Co3NiCu2Sn2 (space group No. 69) was studied in PBEsol, where its energy relative to the composition-weighted average of Ni2CuSn and Co2CuSn in their P4/mmm forms equals -4.416 meV atom⁻¹, its isotropic Poisson ratio (VRH) equals 0.320, its longitudinal acoustic velocity (polycrystalline average) equals 5.317 km/s, its aggregate shear-wave velocity V_S equals 2.736 km/s and its Debye temperature (elastic) equals 391.4 K.